| Formula | Space group | Theory | Remark | Energy of mixing from GaAlSb2 and GaAlP2 in the R3m structure [meV/atom] |
|---|---|---|---|---|
| Al2 Ga2 P1 Sb3 | Pm | r2SCAN | doubtful: it includes the strain energy of another functional's geometry | 44.84 |